DFT results

HSE06 run on strontium silver arsenide SrAg6As2 (space group P4/mmm), neutral Sr on the Ag site (SrAg) (site 3 of 3), 36 atoms per supercell finished: average DOS within approximately ±0.4 eV of the Fermi level = 0.272 states/eV per atom
HSE06 run on Mg-Ga compound MgGa3 (space group Pm-3m), neutral Ga interstitial (Ga_i), 32 atoms per supercell (remark: doubtful) finished: average DOS within approximately ±0.4 eV of the Fermi level = 0.304 states/eV per atom
PBEsol run on Cu2SiSe3 (space group Cc), (010) surface, 11.6 Å slab finished: E_surf = 0.38 J m⁻²
SevenNet-l3i5+D3(BJ) (machine-learned potential) run on TiP2O6F2 (space group P-3m1), two-dimensional (2D) nanosheet, 2 monolayers finished: cleavage energy = 0.34 J m⁻²
LDA run on body-centered cubic V, (001) surface, 8.9 Å slab finished: vacuum work function = 4.03 eV [measured: V (Im-3m): work function 4.3 eV (bulk)]
r2SCAN run on Mg4Au3Ga (space group P4/mmm), (110) surface, 9.3 Å film finished: vacuum work function = 3.94 eV
PET-OMAD-S (machine-learned potential) run on Ta-Al compound Ta3Al2 (space group P4/mbm) finished: bulk modulus = 170 GPa
r2SCAN run on Co-Al compound CoAl5 (space group P3m1), neutral N in an interstitial position (N_i), supercell size: 48 atoms, chemical potential limit: Co-rich finished: energy of formation = -0.57 eV
HSEsol run on europium rhodium germanide EuRh2Ge2 (space group I4/mmm), (100) surface, 8.2 Å slab finished: average DOS within approximately ±0.2 eV of the Fermi level = 0.324 states/eV per atom, DOS spin polarization near E_F = 11.89 %, largest local spin magnetic moment μ_spin = 6.991 μB
PBEsol run on KAsF4 (space group C2) finished: calculated VBM–CBM gap = 4.66 eV
r2SCAN+D3(BJ) run on Zr3Se (space group I-4), (100) surface, 11.0 Å film finished: average DOS within approximately ±0.2 eV of the Fermi level = 0.989 states/eV per atom
PBEsol run on Sc2Rh4ZnSn (space group R-3m), (10-10) surface, 6.4 Å film finished: E_surf = 2.04 J m⁻²
PBEsol run on Ti-Ga-Al compound Ti3GaAl2, slab model of the (100) surface, film thickness ca. 8 Å, Miller indices {112} in the underlying tetragonal lattice, Ge substitution at the outermost Al positions finished: average DOS within approximately ±0.2 eV of the Fermi level = 1.013 states/eV per atom
r2SCAN+D3(BJ) run on TaW2MoS8 (space group P1) finished: average DOS within approximately ±0.4 eV of the Fermi level = 0.237 states/eV per atom
HSE06 run on barium rhodium antimonide BaRh2Sb (space group R-3m), (10-10) surface, 7.8 Å slab (remark: doubtful: the average over energy may be far from the value at the Fermi level itself, and can even change the other way) finished: average DOS within approximately ±0.2 eV of the Fermi level = 0.358 states/eV per atom
BEEF-vdW run on Sn3TeSe3 (space group P21/m), neutral Se-on-Te antisite, 28-atom cell, from the pure elements (remark: doubtful: it includes the strain energy of another functional's geometry) finished: energy of formation = -0.45 eV